Within r²SCAN+D3(BJ)-ATM, BaAgGa3 in I4mm is found to have a N(E) within ~0.2 eV of E_F of 0.396 states/eV per atom.
Mn substituting for Cu in CoAg2Cu in Pmm2 (12.5% Mn) was studied in DFT (PBEsol), where its N(E) within ~0.4 eV of E_F equals 0.840 states/eV per atom, its near-E_F spin polarization equals -61.89 %, its net spin magnetic moment per cell equals 16.61 μB and its maximum site-projected spin moment equals 3.595 μB.
Within DFT (PBEsol), the (10-10) face of TaMoFe4 in P-3m1 (8.1 Å thick) is found to have a N(E) within ~0.2 eV of E_F of 1.389 states/eV per atom, a near-E_F spin polarization of -9.37 % and a maximum site-projected spin moment of 2.225 μB.
Sc2PdAu in P4/mmm was studied in MS-PBEl (remark: doubtful), where its N(E) within ~0.2 eV of E_F equals 0.581 states/eV per atom.
Within r²SCAN+D3(BJ), Ag on the Zn site (Ag_Zn) (6-fold site) in Hf3Zn3N in Fd-3m (1-in-12 replacement) is found to have a N(E) within ~0.4 eV of E_F of 0.555 states/eV per atom.
Within HISS, UCuBi2 in P4/nmm (remark: not the ground state) is found to have a N(E) within ~0.2 eV of E_F of 0.346 states/eV per atom, a near-E_F spin polarization of 45.40 % and a maximum site-projected spin moment of 2.157 μB.
Within DFT (PBEsol), the (11-20) face of ordered SnS0.2Te0.8 in R-3m (4.4 Å thick) is found to have an E_vac − E_VBM of 4.65 eV.
Within HSE06 hybrid DFT, the (010) face of HfCo6Zn5 in Cmmm (18.2 Å thick) is found to have a calculated band gap E_g of 0.00 eV.
Ga on the Ge site (Ga_Ge) (site 3 of 3) in ordered Ge0.75Si0.25 in Pmma (1-in-24 replacement) was studied in r2SCAN meta-GGA, where its substitution energy equals 0.34 eV.
In8P2SnAs5 in P2 (two solute atoms far from each other) was studied in mBEEF (remark: doubtful: it includes the strain energy of another functional's geometry), where its energy of the pair relative to the two isolated defects equals 0.039 eV.
Ge2BiSb3Te8 in Cm was studied in PET-MAD-S 1.6 (machine-learned potential) (remark: doubtful: it includes the strain energy of another functional's geometry), where its ΔH_mix relative to GeSb2Te4 (R3m) and GeBi2Te4 (R3m) equals 0.056 meV/atom.
Within DFT (PBEsol), Cr on the Cu site (Cr_Cu) in dicopper oxide in Pn-3m (1-in-16 replacement) is found to have a substitution energy of 0.26 eV.